- Y4RuPt3 in P4/mmm, La_Y (14-fold site), 1 in 16: HSE06 hybrid DFT near-Fermi-level density of states (DOS, window half-width ≈ 0.4 eV) 0.361 states/eV per atom